Relaxed structures from a DFT study of Sb on P's site at the In core of the 30° Shockley partial in InP (F-43m)

They can include metastable forms and reference structures, such as a clean host or a free molecule. Learned potentials proposed many of the starting structures, and made any amorphous part.

The defect in the dipole's cell (In288P287Sb, charge -2), relaxed in r2SCAN:
576
Lattice="22.3452 -20.4671 0.9988 21.172 20.4671 -0.9253 0 0 16.707" pbc="T T T"
P 13.016 9.771 -0.393
In 27.546 7.224 -0.254
P 27.514 9.779 -0.254
In 15.439 10.627 -0.271
In 29.91 10.642 -0.338
P 17.897 6.385 -0.227
P 25.142 6.376 -0.196
In 20.314 7.226 -0.192
P 20.287 9.781 -0.205
In 22.699 10.628 -0.2
P 15.471 13.19 -0.244
P 22.703 13.184 -0.158
In 17.896 14.037 -0.165
In 25.108 14.037 -0.194
In 25.215 3.821 -0.136
P 17.995 16.594 -0.052
P 25.138 16.591 -0.106
In 15.857 0.437 0.034
In 22.935 0.414 0.02
In 20.411 17.469 -0.042
P 13.52 -0.484 0.141
In 27.962 -2.975 0.245
In 13.549 -3.036 0.295
P 30.529 -7.225 0.39
P 32.976 -3.734 0.401
In 11.179 -6.567 0.489
In 32.948 -6.318 0.483
P 11.227 -4.053 0.499
P 8.74 -7.285 0.625
In 6.354 -3.004 0.746
In 35.421 -2.913 0.861
P 6.398 -0.443 0.883
In 4.066 0.47 1.001
P 42.975 -0.439 1.11
In 40.583 0.427 1.179
P 4.407 3.005 1.248
P 35.628 -0.381 1.28
In 6.862 3.833 1.309
P 6.924 6.392 1.419
In 35.926 3.892 1.527
P 9.975 -0.64 1.649
P 35.969 6.442 1.563
In 9.364 7.208 1.617
P 11.893 2.918 1.72
P 33.521 3.131 1.69
In 31.147 7.287 1.704
P 31.132 9.832 1.734
In 11.799 10.673 1.665
In 14.304 3.816 1.847
P 14.249 6.373 1.767
P 28.758 6.401 1.832
P 16.658 9.783 1.828
In 26.312 10.63 1.841
In 28.816 3.845 1.896
P 21.526 6.376 1.903
In 16.671 7.224 1.853
In 23.935 7.224 1.893
P 23.906 9.78 1.884
In 19.077 10.629 1.884
P 19.098 13.187 1.926
P 26.308 13.184 1.879
In 21.511 14.043 1.941
P 31.262 -0.446 1.974
P 19.185 2.973 1.954
P 26.422 2.976 1.958
In 21.595 3.821 1.967
P 21.582 16.6 2.042
In 23.989 17.47 2.01
P 24.166 -0.439 2.108
In 12.247 0.409 2.146
In 19.344 0.424 2.131
In 26.564 0.422 2.071
P 16.947 -0.433 2.183
P 19.535 -17.48 2.304
In 21.941 -16.618 2.255
P 22.009 -14.06 2.338
In 24.425 -13.209 2.342
In 21.993 -6.394 2.338
P 21.915 -3.839 2.263
In 17.099 -2.984 2.297
In 24.324 -2.991 2.272
In 33.509 0.664 2.33
In 17.201 -13.193 2.401
P 17.202 -10.64 2.429
P 24.447 -10.65 2.372
In 19.61 -9.795 2.377
In 26.869 -9.805 2.415
P 19.582 -7.24 2.358
P 26.856 -7.245 2.382
In 14.754 -6.408 2.449
P 14.709 -3.854 2.408
P 29.225 -3.831 2.352
In 31.648 -2.947 2.41
In 29.278 -6.39 2.457
In 9.968 -3.102 2.487
P 31.73 -10.681 2.558
In 12.376 -9.82 2.569
P 12.358 -7.271 2.612
P 34.167 -7.217 2.597
In 7.537 -6.436 2.721
In 36.601 -6.397 2.83
P 7.566 -3.887 2.783
In 7.831 0.428 2.816
P 36.665 -3.836 2.928
In 39.113 -3.008 3.026
P 2.982 -0.438 3.11
P 39.374 -0.457 3.243
In 0.595 0.437 3.17
In 36.982 0.375 3.356
P 8.136 2.93 3.379
P 37.099 2.96 3.576
In 10.595 3.723 3.75
P 10.587 6.31 3.726
In 34.773 7.27 3.668
In 32.377 3.988 3.806
P 32.344 6.516 3.797
In 13.003 7.211 3.834
P 13.011 9.786 3.771
In 29.927 10.658 3.834
In 27.55 7.249 3.919
P 27.523 9.802 3.922
In 15.434 10.637 3.904
P 15.46 13.202 3.931
P 15.53 2.962 3.971
P 30.03 2.976 3.962
In 17.953 3.814 4.027
In 25.211 3.828 4.036
P 17.891 6.371 3.952
P 25.15 6.384 3.979
In 20.308 7.219 3.987
P 20.292 9.777 3.972
In 22.704 10.631 3.977
P 22.721 13.19 4.017
In 17.885 14.042 4.014
In 25.129 14.051 3.983
In 30.115 0.395 4.097
P 22.811 2.972 4.063
P 17.951 16.6 4.12
P 25.203 16.611 4.067
In 20.372 17.465 4.133
P 20.576 -0.439 4.207
P 27.725 -0.446 4.191
In 15.659 0.418 4.234
In 22.966 0.422 4.185
P 23.134 -17.472 4.341
In 25.555 -16.611 4.344
In 20.707 -2.99 4.344
In 18.318 -16.629 4.4
P 25.631 -14.053 4.435
In 20.798 -13.21 4.431
P 23.206 -7.244 4.434
In 18.377 -6.398 4.45
P 18.31 -3.846 4.38
P 25.554 -3.844 4.372
In 27.972 -2.99 4.411
P 13.223 -0.441 4.368
P 18.39 -14.066 4.476
In 28.059 -13.208 4.5
P 20.813 -10.65 4.463
P 28.093 -10.644 4.514
In 16.002 -9.802 4.529
In 23.228 -9.801 4.456
P 15.975 -7.252 4.521
In 25.625 -6.401 4.459
P 32.998 -3.729 4.532
In 13.479 -2.988 4.475
P 13.602 -10.656 4.626
In 30.522 -9.792 4.626
P 30.534 -7.217 4.563
In 11.116 -6.359 4.674
In 32.957 -6.313 4.656
P 11.062 -3.771 4.695
P 8.735 -7.258 4.801
In 6.444 -2.999 4.915
In 35.462 -2.969 5.03
P 6.743 -0.441 5.008
In 4.303 0.43 5.143
In 33.591 0.655 5.128
P 42.886 -0.442 5.297
In 40.496 0.427 5.377
P 4.448 2.985 5.415
P 35.838 -0.468 5.488
In 6.888 3.818 5.464
P 6.936 6.381 5.583
In 35.952 3.895 5.68
P 35.977 6.443 5.743
In 9.37 7.207 5.784
In 11.799 10.673 5.837
P 11.844 2.879 5.923
P 33.563 3.105 5.863
P 14.237 6.35 5.939
In 31.139 7.298 5.904
P 31.129 9.84 5.916
In 14.274 3.784 6.034
In 28.805 3.848 6.021
P 28.753 6.404 5.998
In 16.659 7.214 6.026
P 16.655 9.776 5.997
In 26.31 10.624 6.021
P 19.191 2.973 6.128
P 26.413 2.976 6.127
In 21.6 3.82 6.145
P 21.528 6.375 6.081
In 23.937 7.222 6.069
P 23.904 9.777 6.063
In 19.075 10.624 6.056
P 19.102 13.183 6.092
P 26.302 13.177 6.064
In 21.515 14.043 6.109
P 31.46 -0.372 6.17
P 21.592 16.601 6.192
In 23.998 17.479 6.161
P 16.966 -0.441 6.282
P 24.139 -0.444 6.295
In 19.358 0.423 6.269
In 26.525 0.422 6.261
In 21.923 -16.615 6.432
P 21.911 -3.843 6.444
In 24.317 -2.994 6.439
P 19.513 -17.481 6.478
P 22.001 -14.057 6.514
In 24.417 -13.2 6.52
P 24.447 -10.641 6.547
P 19.58 -7.241 6.542
In 21.99 -6.397 6.519
P 14.708 -3.862 6.537
P 29.25 -3.809 6.517
In 17.098 -2.991 6.456
In 31.675 -2.901 6.532
In 17.207 -13.191 6.577
P 17.204 -10.639 6.613
In 19.611 -9.796 6.557
In 26.871 -9.796 6.594
P 26.865 -7.234 6.557
In 14.758 -6.414 6.607
In 29.289 -6.372 6.63
In 12.097 0.392 6.562
P 31.731 -10.683 6.732
In 12.375 -9.824 6.706
P 12.36 -7.277 6.702
P 34.163 -7.218 6.775
In 7.531 -6.451 6.911
In 9.932 -3.097 6.922
In 36.597 -6.401 7.02
P 7.535 -3.907 7.006
P 36.65 -3.842 7.139
In 39.091 -2.994 7.213
P 3.011 -0.426 7.194
In 7.687 0.447 7.238
In 0.616 0.437 7.281
P 39.312 -0.441 7.467
In 36.92 0.454 7.607
P 8.091 2.965 7.58
P 9.934 -0.631 7.754
P 37.099 3.009 7.764
In 34.761 7.284 7.842
In 10.566 3.739 7.939
P 10.577 6.319 7.903
P 13.018 9.769 7.931
In 32.366 3.901 7.957
P 32.354 6.456 7.964
In 13.002 7.199 8.003
In 29.91 10.642 8.017
P 15.559 2.969 8.144
P 29.988 3.029 8.118
P 17.897 6.385 8.127
In 27.547 7.222 8.101
P 20.287 9.782 8.15
P 27.514 9.777 8.101
In 15.439 10.629 8.077
P 15.472 13.192 8.105
In 30.15 0.489 8.177
P 22.811 2.967 8.244
In 17.968 3.832 8.2
In 25.216 3.82 8.217
P 25.143 6.375 8.159
In 20.314 7.226 8.163
In 22.699 10.628 8.154
P 22.703 13.185 8.196
In 17.897 14.039 8.182
In 25.108 14.037 8.16
P 25.138 16.591 8.246
P 27.769 -0.428 8.329
P 17.999 16.596 8.263
In 20.414 17.469 8.295
P 20.533 -0.435 8.392
In 15.857 0.437 8.389
In 22.935 0.414 8.374
P 23.139 -17.474 8.503
In 25.562 -16.614 8.501
P 25.544 -3.842 8.537
In 20.697 -2.986 8.523
P 13.521 -0.485 8.495
In 18.33 -16.619 8.584
P 25.633 -14.057 8.6
In 20.8 -13.207 8.611
P 20.818 -10.649 8.64
In 23.231 -9.801 8.635
P 23.211 -7.244 8.61
In 18.362 -6.392 8.628
In 25.629 -6.399 8.633
P 18.292 -3.837 8.559
In 27.951 -2.978 8.555
P 18.393 -14.06 8.655
In 28.063 -13.222 8.666
P 28.093 -10.655 8.688
In 15.986 -9.797 8.706
P 15.956 -7.242 8.701
P 30.53 -7.226 8.737
P 32.978 -3.733 8.659
In 13.549 -3.037 8.65
P 13.575 -10.629 8.802
In 30.521 -9.803 8.803
In 11.179 -6.567 8.843
In 32.947 -6.317 8.834
P 11.227 -4.053 8.855
P 8.74 -7.285 8.979
In 6.354 -3.005 9.1
In 35.417 -2.921 9.217
P 6.398 -0.443 9.235
In 4.066 0.469 9.353
P 42.971 -0.439 9.457
In 40.578 0.426 9.523
P 35.625 -0.388 9.643
P 4.406 3.003 9.601
In 6.862 3.828 9.662
P 6.922 6.386 9.772
In 35.925 3.893 9.87
P 35.968 6.442 9.913
P 9.975 -0.641 10.003
P 33.523 3.123 10.049
In 9.363 7.2 9.968
In 11.809 10.638 10
P 11.892 2.918 10.072
P 14.246 6.375 10.116
In 31.147 7.285 10.059
P 31.132 9.83 10.088
In 14.303 3.818 10.199
In 28.823 3.832 10.244
P 28.761 6.391 10.183
In 16.669 7.225 10.205
In 23.936 7.224 10.248
P 16.655 9.784 10.178
P 23.905 9.78 10.239
In 19.074 10.632 10.237
In 26.312 10.629 10.196
P 26.307 13.184 10.234
P 31.23 -0.38 10.299
P 19.186 2.974 10.308
P 26.426 2.972 10.309
In 21.596 3.821 10.322
P 21.526 6.376 10.258
P 19.096 13.191 10.277
In 21.51 14.045 10.293
In 26.571 0.418 10.417
P 21.577 16.603 10.388
In 23.986 17.469 10.361
P 16.949 -0.432 10.538
P 24.172 -0.441 10.459
In 12.247 0.409 10.499
In 19.346 0.424 10.486
In 21.94 -16.619 10.605
P 21.922 -3.839 10.615
In 24.333 -2.992 10.62
In 31.536 -2.881 10.562
P 19.533 -17.481 10.652
P 22.006 -14.061 10.69
In 24.423 -13.212 10.695
P 24.443 -10.653 10.724
In 19.61 -9.795 10.73
P 19.583 -7.24 10.711
P 26.852 -7.25 10.734
In 21.994 -6.394 10.692
P 29.169 -3.841 10.67
In 17.101 -2.984 10.653
In 33.508 0.652 10.689
In 17.201 -13.193 10.753
P 17.202 -10.64 10.781
In 26.864 -9.81 10.767
In 14.754 -6.408 10.803
In 29.277 -6.401 10.802
P 14.71 -3.854 10.763
In 9.967 -3.102 10.841
P 31.729 -10.691 10.911
In 12.376 -9.82 10.923
P 34.185 -7.262 10.924
P 12.359 -7.272 10.967
In 7.536 -6.436 11.075
P 7.564 -3.887 11.138
In 36.607 -6.4 11.186
In 7.83 0.426 11.17
P 36.721 -3.836 11.259
In 39.155 -3.009 11.354
P 2.98 -0.439 11.461
In 0.593 0.435 11.519
P 39.384 -0.456 11.593
In 37.002 0.401 11.696
P 8.134 2.928 11.734
P 37.105 2.979 11.921
In 34.775 7.268 12.022
In 10.594 3.72 12.103
P 10.586 6.306 12.08
P 13.009 9.778 12.126
In 32.381 3.984 12.164
P 32.346 6.513 12.152
In 13.003 7.205 12.188
In 29.926 10.657 12.188
P 15.528 2.966 12.325
P 30.032 2.978 12.32
P 17.889 6.373 12.305
P 25.152 6.38 12.333
In 20.306 7.221 12.341
In 27.554 7.241 12.271
P 20.288 9.78 12.325
P 27.524 9.796 12.275
In 15.432 10.632 12.258
In 22.701 10.633 12.331
P 15.464 13.198 12.285
In 25.126 14.052 12.337
P 22.816 2.97 12.417
In 17.952 3.815 12.381
In 25.216 3.824 12.39
P 22.718 13.193 12.371
In 17.888 14.045 12.368
P 25.197 16.612 12.421
P 27.725 -0.445 12.547
In 22.973 0.419 12.54
In 30.113 0.399 12.469
P 17.959 16.604 12.474
In 20.378 17.464 12.487
P 20.581 -0.439 12.56
In 15.659 0.421 12.588
P 23.129 -17.475 12.693
In 18.326 -16.621 12.75
In 25.551 -16.617 12.696
P 18.316 -3.845 12.734
P 25.557 -3.845 12.727
In 20.715 -2.991 12.698
P 13.223 -0.44 12.721
P 18.392 -14.06 12.828
P 25.623 -14.062 12.788
In 20.8 -13.207 12.784
P 20.814 -10.648 12.816
In 23.228 -9.801 12.81
P 23.207 -7.243 12.787
In 18.378 -6.397 12.803
In 25.627 -6.401 12.812
Sb 33.01 -3.693 12.842
In 13.479 -2.988 12.829
In 27.975 -2.986 12.765
In 28.05 -13.224 12.853
P 28.076 -10.664 12.868
In 16.003 -9.802 12.882
P 15.977 -7.252 12.874
P 30.504 -7.263 12.917
P 13.603 -10.657 12.979
In 30.503 -9.828 12.98
In 32.955 -6.479 13.01
In 11.116 -6.359 13.028
P 11.062 -3.771 13.049
P 8.734 -7.258 13.154
In 6.439 -3 13.269
In 35.657 -2.909 13.405
P 6.74 -0.442 13.362
In 4.299 0.428 13.497
In 33.594 0.63 13.492
P 42.891 -0.443 13.65
In 40.503 0.43 13.729
P 35.886 -0.409 13.849
P 4.445 2.982 13.768
In 6.886 3.813 13.818
P 6.933 6.376 13.937
In 35.954 3.892 14.034
P 35.978 6.442 14.097
In 9.367 7.199 14.139
P 33.568 3.091 14.216
In 11.805 10.642 14.209
P 11.843 2.88 14.278
P 14.234 6.354 14.299
In 31.14 7.298 14.257
P 31.129 9.84 14.269
In 14.273 3.788 14.389
In 28.809 3.842 14.385
P 21.527 6.375 14.432
P 28.755 6.399 14.355
In 16.658 7.214 14.381
In 23.937 7.221 14.42
P 16.652 9.776 14.353
P 23.904 9.777 14.415
In 19.073 10.626 14.411
In 26.31 10.623 14.372
P 19.1 13.185 14.449
P 26.301 13.176 14.416
P 19.191 2.973 14.481
P 26.416 2.973 14.484
In 21.601 3.82 14.496
In 21.513 14.044 14.465
In 23.993 17.479 14.518
P 16.967 -0.44 14.634
P 31.446 -0.339 14.565
In 19.36 0.423 14.621
In 26.533 0.419 14.624
P 21.585 16.603 14.554
P 24.145 -0.445 14.653
P 19.513 -17.478 14.831
In 21.923 -16.615 14.786
P 21.92 -3.841 14.8
In 17.099 -2.991 14.808
In 24.33 -2.995 14.801
P 22.001 -14.057 14.868
In 17.208 -13.191 14.931
In 24.416 -13.2 14.874
P 24.444 -10.642 14.901
In 19.612 -9.795 14.911
In 26.867 -9.798 14.949
P 19.582 -7.24 14.896
P 26.865 -7.235 14.912
In 21.993 -6.396 14.873
P 14.709 -3.861 14.889
P 29.213 -3.812 14.898
In 12.096 0.393 14.916
P 17.205 -10.638 14.967
In 14.759 -6.414 14.96
In 29.292 -6.378 14.989
In 31.599 -2.85 15.046
P 31.729 -10.693 15.088
In 12.376 -9.825 15.059
P 12.361 -7.278 15.055
P 34.174 -7.259 15.154
In 7.53 -6.451 15.264
In 9.93 -3.097 15.275
In 36.602 -6.41 15.371
P 7.533 -3.906 15.359
P 36.703 -3.851 15.529
In 39.129 -2.996 15.59
P 3.01 -0.426 15.55
In 0.616 0.437 15.637
In 7.686 0.447 15.593
P 39.332 -0.439 15.826
P 8.091 2.965 15.935
In 36.952 0.479 15.977
P 9.933 -0.631 16.107
P 37.109 3.029 16.124
In 34.762 7.282 16.196
In 10.565 3.739 16.295
In 32.367 3.903 16.304
P 10.576 6.319 16.261
P 32.354 6.458 16.316
In 13.001 7.201 16.369
P 15.559 2.969 16.498
P 29.99 3.034 16.492
In 30.154 0.493 16.584
P 22.811 2.967 16.597
In 17.968 3.832 16.552
P 20.532 -0.435 16.744
P 27.773 -0.427 16.7
P 23.138 -17.473 16.858
In 18.34 -16.611 16.941
In 25.562 -16.614 16.855
P 18.292 -3.837 16.911
P 25.551 -3.839 16.91
In 20.697 -2.986 16.875
P 18.397 -14.053 17.01
P 25.633 -14.056 16.954
In 20.804 -13.203 16.966
In 28.063 -13.221 17.02
P 28.092 -10.654 17.042
P 20.82 -10.646 16.995
In 23.233 -9.798 16.99
P 23.214 -7.241 16.965
In 18.363 -6.392 16.981
In 25.632 -6.396 16.988
In 15.987 -9.797 17.059
P 15.956 -7.242 17.054
P 13.576 -10.63 17.156
In 30.52 -9.801 17.155
